DFT results

With r2SCAN meta-GGA, we obtain for LuGa3O6 (I41/acd) a net magnetization of 0.0 Bohr magnetons per atom.

Calculations on chromium molybdenum oxide (CrMoO4) (Cmmm) with r2SCAN+U yield a theoretical density of 5.54 g/cc and an energy relative to the most stable decomposition products of -13 meV per atom.

With r2SCAN meta-GGA, we obtain for ScFeGeTe (P3m1) a mean atomic volume of 23 Å^3/atom.

With r2SCAN+rVV10, we obtain for BiCu(CO3)2 (P63/mmc) a theoretical density of 4.56 g/cc, an energy relative to the most stable decomposition products of 251 meV per atom and a cohesive energy of 4.99 eV per atom.

With DFT (r2SCAN), we obtain for jacobsite (manganous ferrite) (start: r²SCAN) a r²SCAN bandgap before the G₀W₀ correction of 0.18 eV.

With r2SCAN meta-GGA, we obtain for a (20-21)-oriented Cr2CN surface (P63/mmc) a γ_surf of 2.0 J m⁻².

With PBEsol+DMFT at 600 K with a fixed double counting, we obtain for Ca8La4Ni3Ti6N18 (C2/m) (double counting: fixed, bands: pbesol, kelvin: 600) a share of the density of states projected onto magnetic ions at the poorer gap edge in dynamical mean-field theory (0 if there is no gap or a wide band sets it) of 0.00 %.

With r2SCAN meta-GGA, we obtain for W4CrFePtCu (Pbcm) (remark: the magnetic order is undecided) a maximum local moment m_max of 3.16 Bohr magnetons, a Js of 0.11 T and a Fermi-level spin polarization magnitude of 12 %.

With r2SCAN meta-GGA, we obtain for rubidium neodymium tantalum oxide (RbNdTa2O6) (P-62c) a formation energy of -2.8 eV per atom.

Calculations on BaYCuFeO5 (P4mm) with r2SCAN meta-GGA yield a computed VBM–CBM gap of 0.5 eV.

With r2SCAN meta-GGA, we obtain for the (11-26) surface of Al6WO12 (R-3) a γ_surf of 1.7 J m⁻².

Calculations on CuFeO2 (Pna21) with the RPA on the spins' coupling (on r2SCAN+U's orbitals) yield an E_AFM − EFM (RPA) of -227 meV per magnetic atom and a RPA cation–anion–cation exchange constant of -56.8 meV.